MgTiO3 in C2/c, on the lattice of MgGeO3 by DFT (PBE) -> theoretical band gap 3.57 eV [observed: unstrained MgTiO3 (geikielite, R-3): band gap = 3.7 eV]
HfNb3N4 in P-6m2 by MACE-MPA-0 (machine-learned potential) -> single-crystal elastic constant C44 179.9 GPa
HfZr2S6 in Immm by DFT-LDA -> theoretical band gap 0.00 eV
hcp elemental tin in P63/mmc by GFN1-xTB (tight binding) -> lowest zone-centre optic mode frequency (negative when imaginary) 92.92 cm⁻¹
MgHfO3 in R3m by MACE-MPA-0 (machine-learned potential) -> formation enthalpy -3.01 eV atom⁻¹
Pb3Sn5 in C222 by DFT-LDA -> mean density of states in a window of roughly ±0.2 eV centred on E_F 0.535 states/eV per atom
Sc2Mn12GaGe11 in P-6m2 by DFT (PBE) -> formation enthalpy -0.30 eV atom⁻¹
Cu3Au-type PtNi3 by PET-OMat-S (machine-learned potential) -> bulk modulus K 207 GPa